Computed values

compound	symmetry	system	method	surface energy [J/m2]
Pr2Co14Al3	R-3m	(11-23) surface	DFT (r2SCAN)	1.70
(112) Ti2NbZn surface	No. 139	-	DFT (r2SCAN)	2.00
(001) Pb16Zn4HfTi3Nb8O48 surface	No. 8	-	DFT (r2SCAN)	0.83
Sr2Cu3O5	Cmmm	(041) surface	DFT (r2SCAN)	1.04
(001) NaMgAs surface	No. 129	-	DFT (r2SCAN)	0.32
PrNi5Sn	P63/mmc	(10-12) surface	DFT (r2SCAN)	1.65
(210) TiMnSi2 surface	No. 55	-	DFT (r2SCAN)	2.04
(331) Cd3BeSe4 surface	No. 215	-	r2SCAN+rVV10	0.63